cesium silver copper fluoride Cs2AgCuF6 (space group Fm-3m, #225) by DFT-HSE06 -> ΔEf -2.07 eV/atom
strontium nitride SrN (space group Cmce, #64) by DFT-r2SCAN -> ΔEf -0.53 eV/atom
ordered CaZr0.5Ti0.5O3 (space group R3, #146) by r2SCANh -> ΔEf -3.50 eV/atom
V-Co-Ga compound VCoGa8 (space group Pm-3m, #221) by DFT-r2SCAN -> ΔEf -0.18 eV/atom
Na2ZnSiS4 (space group I-4, #82) by DFT-HSE06 -> ΔEf -1.07 eV/atom
Ba4Mo13O14N7 (space group P4/mmm, #123) by DFT-r2SCAN -> ΔEf -1.74 eV/atom
SCl3F3 (space group I-4, #82) by r2SCAN+D4 -> ΔEf -1.03 eV/atom
Na-Au compound Na2Au (space group I4/mcm, #140) by r2SCAN+rVV10 -> ΔEf -0.23 eV/atom
NaCuFe2Se4 (space group Cm) by DFT-r2SCAN -> ΔEf -0.57 eV/atom
sodium uranium chloride NaU2Cl6 (space group P-3, #147) by r2SCAN+U -> ΔEf -2.06 eV/atom
thallium tungsten fluoride TlWF6 (space group R-3, #148) by r2SCAN+rVV10 -> ΔEf -2.65 eV/atom
Na2AgBr3 (space group P-3m1) by optB86b-vdW -> ΔEf -1.18 eV/atom
CoMnO(AsO4) (space group C2/c) by DFT-r2SCAN -> ΔEf -1.54 eV/atom
TaOI2 (space group C2/m) by DFT-PBE -> ΔEf -1.32 eV/atom
magnesium molybdenum fluoride MgMoF6 (space group R-3, #148) by r2SCAN+U -> ΔEf -3.17 eV/atom
tantalum molybdenum boride Ta2MoB2 (space group P4/mbm, #127) by DFT-r2SCAN -> ΔEf -0.77 eV/atom
rubidium molybdenum oxide RbMoO3 (space group Pm-3m, #221) by DFT-r2SCAN -> ΔEf -2.12 eV/atom
iron palladium oxide Fe2PdO4 (space group I4_1/amd, #141) by r2SCAN+U -> ΔEf -1.13 eV/atom
silver nickel vanadium sulfide Ag2NiVS4 (space group P-42c, #112) by DFT-r2SCAN -> ΔEf -0.54 eV/atom
strontium lanthanum osmium oxide Sr2LaOsO6 (space group P-1, #2) by DFT-r2SCAN -> ΔEf -2.65 eV/atom
scandium vanadium cobalt antimonide ScVCo2Sb2 (space group I-42d, #122) by DFT-PBE -> ΔEf -0.52 eV/atom
Mn6Fe3Se10 (space group C222) by DFT-r2SCAN -> ΔEf -0.70 eV/atom
lithium nickel aluminum oxide Li6Ni5Al8O20 (space group Cm, #8) by r2SCAN+U -> ΔEf -2.56 eV/atom
cesium potassium lutetium oxide CsK2Lu3O6 (space group C2/m, #12) by DFT-HSE06 -> ΔEf -2.76 eV/atom
Mn2Th3N6 (space group I4/mmm) by DFT-r2SCAN -> ΔEf -1.36 eV/atom
NH2BrO4 (space group P1, #1) by r2SCAN+D4 -> ΔEf -0.46 eV/atom
sodium palladium carbide Na2PdC2 (space group P-3m1, #164) by DFT-r2SCAN -> ΔEf -0.03 eV/atom
La-Co-Pt-Al compound LaCoPtAl5 (space group Imm2, #44) by DFT-r2SCAN -> ΔEf -0.72 eV/atom
SrSi2O5 (space group C2/c, #15) by DFT-PBE -> ΔEf -2.77 eV/atom
Ba2SrSnN (space group P4/mmm) by DFT-PBEsol -> ΔEf -0.62 eV/atom
potassium copper hydride KCuH4 (space group I4/mcm, #140) by DFT-r2SCAN -> ΔEf 0.05 eV/atom
MgV4S5 (space group P-1) by r2SCAN+rVV10 -> ΔEf -1.30 eV/atom